First-principles data

ordered NaTa0.5Nb0.5O3 (#123) was studied in LDA, where its energy relative to the composition-weighted average of NaTaO3 and NaNbO3 in their Pm-3m forms equals 0.247 meV per atom.